Computed values

## Tl3Cr2HfSe6 (space group C2/m)
r2SCAN meta-GGA results
number of electrons in occupied 4p states per Se atom: 4.6
band center ε_4p − EF of occupied Se states: -3.53 eV

## monoclinic LaAl4Am3O12 (space group #5)
r2SCAN shifted to the HSE06 gap results
optical absorption edge at 1 μm⁻¹ (direct transitions only): 2.98 eV
calculated blueshift of the absorption onset from the bandgap: 0.28 eV
optical absorption edge at 10 μm⁻¹ (direct transitions only): 3.07 eV
α at 589 nm (direct transitions only): 0.00 per μm
theoretical maximum power conversion efficiency of a 0.5 μm thick solar cell from direct absorption: 4.3 %

## trigonal Ag2NiTi2Se6 (space group #162)
r2SCAN meta-GGA results
average volume per atom: 20.9 Å3/atom

## RbCu2Br3 (space group Cmcm)
r2SCAN+rVV10 results
K/G: 2.27
longitudinal wave speed cL: 2.64 km/s
vt: 1.39 km/s
Debye velocity: 1.55 km/s
Debye temperature θD: 154 K
theoretical minimum κL: 0.33 W/m-K